Calculated properties

With r²SCAN + SOC, we obtain for LuFeC<sub>2</sub> [Amm2] a MAE density of 0.68 MJ/m³ and a magnetocrystalline anisotropy field μ₀H_A of 3.9 T.
Calculations on 197Au Mössbauer spectroscopy of Cu<sub>3</sub>Au<sub>2</sub>Zn<sub>6</sub> [Imm2] with DFT-r2SCAN yield an Au quadrupole splitting of -1.75 mm/s, a V<sub>zz</sub>(Au) of -16.0 ×10²¹ V/m² and an Au quadrupolar asymmetry parameter η<sub>Q</sub> of 0.41.
Calculations on Ba<sub>4</sub>Pd<sub>2</sub>Al<sub>3</sub> [C2/m] with DFT-r2SCAN yield a V<sub>zz</sub>(Pd) of 6.42 ×10²¹ V/m², a Pd quadrupolar asymmetry parameter η<sub>Q</sub> of 0.60, a magnitude of C<sub>Q</sub>(Pd) of 103 MHz and a highest zero-field quadrupole resonance frequency of the Pd nuclei of 29.0 MHz.
With DFT-r2SCAN, we obtain for SrRhF<sub>6</sub> [P-1] a Rh 4d orbital occupancy per atom of 6.6, an occupied Rh 4d band centre relative to the VBM of -3.29 eV, a F 2p orbital occupancy per atom of 5.6 and an occupied F 2p band centre relative to the VBM of -3.68 eV.
With r²SCAN with HSE06 band edges, we obtain for Hf on Ga's site in ZnInGaO4 [R3m] (in the growth that favours it most) (remark: further charges may be stable) a formation energy ΔE<sub>f</sub> with the Fermi level at the center of the bandgap of -0.41 eV.
With DFT-r2SCAN, we obtain for Ca2Ni3IrSn4 [P-4m2] a magnitude of C<sub>Q</sub>(Ir) of 49.0 MHz and a highest zero-field quadrupole resonance frequency of the Ir nuclei of 24.5 MHz.
With r²SCAN+U, we obtain for CaMn<sub>2</sub>AsO<sub>4</sub> [C2] an electron DOS mass m<sub>de</sub> of 1.4 m_e, an effective density of states at the conduction band edge at room temperature of 4.2e+19 cm^-3, an energy separation to the next conduction band of the same spin of 0.28 eV, a hole effective mass of 1.4 m_e, a density of states effective mass of holes of 1.4 m_e and an effective DOS N<sub>v</sub> (T = 300 K) of 4e+19 cm^-3.
With DFT-r2SCAN, we obtain for RbOsO3 [P63/mmc] a magnitude of C<sub>Q</sub>(Os) of 261 MHz and a highest zero-field quadrupole resonance frequency of the Os nuclei of 131 MHz.
Calculations on an Al atom occupying a Ge lattice site (AlGe) in pyrochlore Y<sub>2</sub>Ge<sub>2</sub>O<sub>7</sub> [Fd-3m] (in the growth limit that most favours this defect) with r²SCAN with HSE06 band edges (remark: further charges may be stable) yield a formation energy ΔE<sub>f</sub> with the Fermi level at the center of the bandgap of 0.14 eV.
With DFT-r2SCAN, we obtain for a neutral In vacancy (VIn) in In<sub>3</sub>AlP<sub>4</sub> [P-43m] (μ_In at the In-rich limit) (remark: ends as P on In's site beside a vacancy of P) a Δμ<sub>tot</sub> of 0.9 μB.
Calculations on electrons in tetradymite-type Bi2Te2Se [R-3m] with r²SCAN + SOC (remark: The undoped crystal's own electrons and holes change the coefficient by 10 μV/K or more up to 10¹⁸ per cm³ at 300 K, up to 10¹⁹ at 600 K and up to 10²⁰ at 900 K, and the second set's often at heavier doping and lower temperature too. Those values hang on the gap, and on giving electrons and holes the same relaxation time. r2SCAN usually makes a gap too narrow. HSE06 gives these bands a gap of 0.27 eV) yield a Seebeck coefficient at 900 K and a carrier concentration of 1e+18 cm⁻³ of -16 μV/K.
Calculations on HfTaMnFe [P4mm] with r²SCAN + SOC yield a MAE density of -2.13 MJ/m³ and a magnetocrystalline anisotropy (MCA) of -0.79 meV per magnetic atom.
With r²SCAN+rVV10, we obtain for BaAg<sub>2</sub>SiTe<sub>2</sub>Se<sub>2</sub> [C2] a u<sub>rms</sub>(Si) along a at 298 K of 0.113 Å, a root-mean-square displacement of silicon atoms along b at 298 K of 0.103 Å, a u<sub>rms</sub> of Si along c at 298 K of 0.111 Å, a u<sub>rms</sub>(Te) along a at 298 K of 0.134 Å, a root-mean-square displacement of tellurium atoms along b at 298 K of 0.120 Å and a u<sub>rms</sub> of Te along c at 298 K of 0.125 Å.
With DFT-HSE06, we obtain for La<sub>8</sub>Pd<sub>4</sub>O<sub>21</sub> [P6<sub>3</sub>cm] a calculated band-gap energy of 0.2 eV.
With r²SCAN + SOC, we obtain for Ti<sub>2</sub>CrSi<sub>2</sub> [P4/mbm] an orbital contribution to the Ti magnetic moment with spins oriented along the c axis of -0.009 μB, an orbital contribution to the Cr magnetic moment with spins oriented along the c axis of -0.003 μB and an orbital moment of Cr for a-axis magnetisation of -0.008 μB.
With r²SCAN + SOC, we obtain for holes in the valence band of Hg<sub>2</sub>Cd<sub>2</sub>ZnTe<sub>5</sub> [I-4m2] (remark: The undoped crystal's own electrons and holes change the coefficient by 10 μV/K or more up to 10¹⁹ per cm³ at 600 K and up to 10¹⁹ at 900 K, and the second set's often at heavier doping and lower temperature too. Those values, of which some even have their sign reversed, hang on the gap, and on giving electrons and holes the same relaxation time. r2SCAN usually makes a gap too narrow. HSE06 gives these bands a gap of 0.60 eV) a (PF/τ)_max (600 K, abs(S) ≥ 100 μV/K) of 11 ×10¹⁰ W/(m K² s).
With r²SCAN+rVV10, we obtain for TaAs(001) (I4<sub>1</sub>md) on a WP<sub>2</sub>(010) (Cmc2<sub>1</sub>) substrate (remark: the work of separation and contact potential missed their lab checks) an ideal work of separation of 1.38 J m⁻² and a contact potential difference Φ(film) − Φ(substrate) of -0.72 eV.
With DFT-r2SCAN, we obtain for the 197Au Mössbauer spectrum of Ba2AuZn [Amm2] an Au quadrupole splitting of -2.17 mm/s, a V<sub>zz</sub>(Au) of -17.9 ×10²¹ V/m² and an Au quadrupolar asymmetry parameter η<sub>Q</sub> of 0.96.
Calculations on interstitial Ca in CaSeO4 [I41/a] with r²SCAN with HSE06 band edges (remark: further charges may be stable) yield an ε(+2/0) − E<sub>v</sub> of 3.34 eV and an E<sub>c</sub> − ε(+2/0) of 2.44 eV.
With DFT-r2SCAN, we obtain for Sc5Pt3 [P63/mcm] a V<sub>zz</sub>(Pt) of 2.34 ×10²¹ V/m² and a Pt quadrupolar asymmetry parameter η<sub>Q</sub> of 0.94.
Calculations on Fm-3m PbSe(100) on Fm-3m Ar(111) with r²SCAN+rVV10 with HSE06 band edges (remark: this method missed its lab check) yield a conduction band lineup (film measured from the substrate) of -3.76 eV.
Calculations on Mg<sub>6</sub>PdPt<sub>2</sub> [P-3m1] with DFT-r2SCAN yield a V<sub>zz</sub>(Pt) of -2.38 ×10²¹ V/m² and a Pt quadrupolar asymmetry parameter η<sub>Q</sub> of 0.00.
Calculations on La<sub>6</sub>CuAu [I4/mmm] with DFT-r2SCAN yield a magnitude of C<sub>Q</sub>(Au) of 76.9 MHz and a highest zero-field quadrupole resonance frequency of the Au nuclei of 38.5 MHz.
Calculations on V on Te's site in K2TeO3 [P-3] with r²SCAN with HSE06 band edges yield an ε(+1/-1) − E<sub>v</sub> of 2.90 eV and an E<sub>c</sub> − ε(+1/-1) of 1.86 eV.
Calculations on an O vacancy (VO) in La<sub>3</sub>BO<sub>3</sub>N<sub>2</sub> [Pnma] (4c site at fractional coordinates (0.4, 0.25, 0.42), growth optimized for forming this defect) with r²SCAN with HSE06 band edges (remark: further charges may be stable) yield a formation energy ΔE<sub>f</sub> with the Fermi level at the center of the bandgap of -1.30 eV.
With G₀W₀@PBE, we obtain for KV<sub>2</sub>O<sub>4</sub>(IO<sub>3</sub>)<sub>3</sub> [Ima2] (with r2SCAN cell and atomic positions) a calculated band-gap energy of 3.1 eV.
Calculations on Li<sub>4</sub>MnSc<sub>3</sub>S<sub>8</sub> [R-3m] with r²SCAN + SOC yield a MAE density of 0.0030 MJ/m³ and a magnetocrystalline anisotropy (MCA) of 0.0053 meV per magnetic atom.
With r²SCAN + SOC, we obtain for VAlB [Cmcm] an orbital moment μ<sub>L</sub> of V for b-axis magnetisation of 0.002 μB and an orbital contribution to the V magnetic moment with spins oriented along the c axis of 0.001 μB.
With DFT-r2SCAN, we obtain for TaV<sub>2</sub>Ir [P4<sub>2</sub>/mmc] a V<sub>zz</sub>(Ir) of -8.80 ×10²¹ V/m², an Ir quadrupolar asymmetry parameter η<sub>Q</sub> of 0.30, a magnitude of C<sub>Q</sub>(Ir) of 174 MHz and a highest zero-field quadrupole resonance frequency of the Ir nuclei of 88.1 MHz.
Calculations on the 197Au Mössbauer spectrum of SrPdAu [C2/m] with DFT-r2SCAN yield an Au quadrupole splitting of 1.47 mm/s, a V<sub>zz</sub>(Au) of 13.8 ×10²¹ V/m² and an Au quadrupolar asymmetry parameter η<sub>Q</sub> of 0.06.
Calculations on HfMo on an amorphous SiO<sub>2</sub> substrate with DFT-r2SCAN (remark: a learned potential made the glass; the effective work function missed its lab check) yield a rigid work of separation of 2.785 J m⁻².
With DFT-r2SCAN, we obtain for Cu<sub>2</sub>HgSiSe<sub>2</sub>S<sub>2</sub> [Fmm2] a u<sub>rms</sub>(Si) along a at 298 K of 0.091 Å, a root-mean-square displacement of silicon atoms along b at 298 K of 0.088 Å, a u<sub>rms</sub> of Si along c at 298 K of 0.088 Å, a u<sub>rms</sub>(Se) along a at 298 K of 0.108 Å, a root-mean-square displacement of selenium atoms along b at 298 K of 0.096 Å and a u<sub>rms</sub> of Se along c at 298 K of 0.098 Å.